Within r²SCAN, heavily doped CdTe (F-43m) with 3.12% substitution of Te by Sb ([Sb] = 4.5×10²⁰ cm⁻³) (without spin-orbit coupling, r2SCAN+rVV10 cell size and shape kept as before doping, periodically spaced neutral dopants) (remark: not checked against measurements) is found to have a Fermi-surface spectral weight of the unfolded band of 67 %, a relative Sb weight in the band's Fermi-surface states of 18 % and a projected weight of the undoped band on the atom to be replaced, at the Fermi surface of 2.6 %.